Simulation summary

## Fm-3m BaO(100) on Fm-3m LaN(100)
r2SCAN+rVV10 with HSE06 band edges results
hole barrier from the film into the substrate: -1.97 eV
electron barrier from the substrate into the film: 0.615 eV

## TiGe2 on BAs(001)
r2SCAN with HSE06 band edges results
remark: this method failed a lab check: a barrier's change between two contacts on one III–V crystal; this method failed a lab check: a barrier's change between two nitrides or other such compounds on Si or Ge
n-SBH: 1.17 eV
p-SBH: 0.595 eV

## In₀.₃₇₅Ga₀.₆₂₅As₀.₈₁₂₅Sb₀.₁₈₇₅/Al₀.₇₅Ga₀.₂₅As₀.₅Sb₀.₅ heterojunction, strained to InP (001)
HSE06+SOC results
electron barrier from the first layer into the second layer: 0.907 eV
hole barrier from the first layer into the second layer: 0.145 eV
calculated E_g(first layer): 0.505 eV
calculated E_g(second layer): 1.56 eV

## TeO₃(0001) with a MgTiO₃(0001) overlayer
r2SCAN+rVV10 with HSE06 band edges results
hole barrier from the film into the substrate: -0.700 eV
electron barrier from the substrate into the film: 1.42 eV

## BaS(100)/Gd₂Ti₂O₇(100)
r2SCAN+rVV10 results
work of separation: 0.540 J/m^2
shortest nearest-neighbor distance across the interface: 2.45 Å
interface dipole (ID): -0.509 eV

## Si(111)/CaMg₂N₂(0001)
r2SCAN+rVV10 results
shortest nearest-neighbor distance across the interface: 1.75 Å

## LaY2BiTa2O12 [P2/c]
r2SCAN results
r2SCAN electronic dielectric constant: 4.65

## Ga₀.₅In₀.₅As/Ga₀.₆₈₇₅In₀.₃₁₂₅As heterojunction, strained to In₀.₂₅Al₀.₇₅As (001)
HSE06+SOC results
hole barrier from the first layer into the second layer: 0.0505 eV
calculated E_g(first layer): 0.727 eV
calculated E_g(second layer): 0.801 eV

## Fm-3m ThO2(110) on I4/mmm Bi2O2Se(103)
r2SCAN+rVV10 results
work of separation: 0.817 J/m^2
shortest nearest-neighbor distance across the interface: 2.30 Å
interface dipole (ID): -1.12 eV

## 1L GaS supported on In(001)
r2SCAN+rVV10 results
rigid work of separation: 0.278 J/m^2
interfacial separation d_int: 3.42 Å
contact work function: 4.04 eV
vacuum level with the sheet relative to that without it: 0.00768 eV

## Pbcn Mo2C(010) on R-3c GaF3(01-12)
r2SCAN+rVV10 results
shortest nearest-neighbor distance across the interface: 2.07 Å
interface dipole (ID): -3.22 eV

## CdCl₂(0001)/SiS₂(110)
r2SCAN+rVV10 results
work of separation: 0.125 J/m^2
shortest nearest-neighbor distance across the interface: 3.28 Å
interface dipole (ID): 0.0263 eV

## 1L MoSi₂N₄ supported on VS₂
r2SCAN+rVV10 results
rigid work of separation: 0.314 J/m^2
interfacial separation d_int: 3.27 Å
contact work function: 5.77 eV
vacuum level with the sheet relative to that without it: -0.366 eV

## TiAl(101) bonded to Al₂O₃(011̄2) (corundum structure)
r2SCAN+rVV10 results
equilibrium interface separation d_eq: 1.82 Å

## AlP(100) with a t-ZrO₂(001) overlayer
r2SCAN+rVV10 with HSE06 band edges results
hole barrier from the film into the substrate: -3.26 eV
electron barrier from the substrate into the film: 0.170 eV

## Ir(110)/AlInN₂(100) [wurtzite (11-20)]
r2SCAN+rVV10 results
shortest nearest-neighbor distance across the interface: 2.08 Å
interface dipole (ID): 0.258 eV

## Fm-3m K2Te(111) on Fm-3m Rb2Se(111)
r2SCAN+rVV10 with HSE06 band edges results
hole barrier from the film into the substrate: 0.265 eV
electron barrier from the substrate into the film: 0.415 eV

## β-Ga₂O₃/β-In₀.₅Al₁.₅O₃ heterojunction, strained to β-Al₀.₇₅In₀.₅Ga₀.₇₅O₃ (001)
a dielectric-dependent hybrid+SOC results
remark: this method failed a lab check: barrier for holes
hole barrier from the first layer into the second layer: 0.355 eV

## I4/mmm In(101) on F-43m CuI(111)B, fit 3
r2SCAN+rVV10 with HSE06 band edges results
remark: this method failed a lab check: a barrier's change between two metals on one substrate
n-SBH: 1.78 eV
p-SBH: 0.776 eV

## hexagonal NbN(101̄0)/AgBr(100)
r2SCAN+rVV10 results
shortest nearest-neighbor distance across the interface: 3.34 Å
interface dipole (ID): 0.183 eV

## P63mc GaN(10-10) on Fm-3m RbI(110), fit 3
r2SCAN+rVV10 results
work of separation: 0.534 J/m^2
shortest nearest-neighbor distance across the interface: 2.77 Å
interface dipole (ID): 1.37 eV

## MoSi₂(001)/BaS(100) interface, fit 2
r2SCAN+rVV10 with HSE06 band edges results
remark: this method failed a lab check: a barrier's change between two metals on one substrate
n-SBH: 0.337 eV
p-SBH: 2.73 eV

## ZrSi₂(010)/AlN(112̄0) interface
r2SCAN+rVV10 with HSE06 band edges results
remark: this method failed a lab check: a barrier's change between two metals on one substrate
n-SBH: 2.25 eV
p-SBH: 3.39 eV

## Ta₂N₃F [P1̄, triclinic]
r2SCAN results
energy released on reaction with solid Cu: 0.00 eV per Cu atom
mass of Cu taken up in step 1 relative to initial sample mass: 0.0 %